Calculated properties

- BaAuIn2Si (I4mm): PET-OMat-S (machine-learned potential) cell volume per atom 26 Å3/atom
- trigonal Hf₃Zn₂Ga intermetallic (P-3m1): PET-OMat-S (machine-learned potential) cell volume per atom 18 Å3/atom
- orthorhombic yttrium rhodium gallium carbide YRh₂Ga₂C (Fmmm): HSE cell volume per atom 17 Å3/atom
- trigonal Ba₂SrGa₂ intermetallic (P-3m1): GGA-PBEsol cell volume per atom 36 Å3/atom
- trigonal CdSnTeO₆ (P312): LAK cell volume per atom 13 Å3/atom
- trigonal Ba₂SH₂ (P-3m1): PET-OMAD-S (machine-learned potential) cell volume per atom 25 Å3/atom
- Cd5ZnO6 (P-4m2): r²SCAN cell volume per atom 19 Å3/atom
- trigonal ordered Rb₀.₅K₂.₅P (P3m1), +1.5% biaxial strain in the (0001) plane: HSE cell volume per atom 37 Å3/atom